Simulation summary

trigonal ordered Ge0.625Si0.375 in P3m1, trigonal, [11-20] axis strained uniaxially by -2.4% by Tersoff (force field) => lowest optical phonon at the zone centre (negative if imaginary) 78.80 cm⁻¹
body-centered tetragonal ZnO, under an applied pressure of 4.5 GPa by GGA-PBEsol => lowest optical phonon at the zone centre (negative if imaginary) 19.81 cm⁻¹
monoclinic GeSi5 in P2/m, monoclinic, under an applied pressure of 3 GPa by GGA-PBEsol => lowest optical phonon at the zone centre (negative if imaginary) 73.75 cm⁻¹
4H-Ag in P63/mmc by GFN1-xTB (tight binding) => lowest optical phonon at the zone centre (negative if imaginary) 45.93 cm⁻¹
fluorite-type MgF2 in Fm-3m by GGA-PBEsol => lowest optical phonon at the zone centre (negative if imaginary) 251.9 cm⁻¹, mean electronic relative permittivity 2.171; vs experimental value: MgF2 (rutile, P42/mnm): electronic permittivity 1.9
cubic HfNF in F-43m, cubic by PBE+U => lowest optical phonon at the zone centre (negative if imaginary) 266.9 cm⁻¹
YCrAsS in P4/nmm by PET-OMat-S (machine-learned potential) (remark: doubtful: it relaxed to a cell whose proportions differ from the given one's by over 8%) => lowest optical phonon at the zone centre (negative if imaginary) 40.54 cm⁻¹
orthorhombic ordered Ge0.25Si0.75 in Imm2, orthorhombic, (010) plane strained biaxially by +1.5% by GGA-PBE => lowest optical phonon at the zone centre (negative if imaginary) 80.16 cm⁻¹
ScInN2 in P4/mmm by MS2 => lowest optical phonon at the zone centre (negative if imaginary) 173.0 cm⁻¹
monoclinic HfSnS4 in P2/m, monoclinic, (100) plane strained biaxially by +3%, remaining dimensions unchanged by SevenNet-l3i5+D3(BJ) (machine-learned potential) => lowest optical phonon at the zone centre (negative if imaginary) 60.02 cm⁻¹
monoclinic ordered In0.5GaAl0.5O3 in Cm, monoclinic by MACE-MPA-0 (machine-learned potential) => lowest optical phonon at the zone centre (negative if imaginary) 88.20 cm⁻¹
cubic CaLaTi2O6 in Fm-3m, cubic by MACE-MPA-0 (machine-learned potential) => lowest optical phonon at the zone centre (negative if imaginary) -189.9 cm⁻¹
orthorhombic CsCdI2Br in Pmmm, orthorhombic by GGA-PBEsol => lowest optical phonon at the zone centre (negative if imaginary) 16.04 cm⁻¹, mean electronic relative permittivity 4.573
cubic ZrRu3C in Pm-3m, cubic, under an applied pressure of 2 GPa by GGA-PBE => lowest optical phonon at the zone centre (negative if imaginary) 156.1 cm⁻¹
RuSi2 in Fm-3m, on the lattice of CoSi2 by GGA-PBE => lowest optical phonon at the zone centre (negative if imaginary) 374.4 cm⁻¹
BP, sheet by PW91 => lowest optical phonon at the zone centre (negative if imaginary) 299.0 cm⁻¹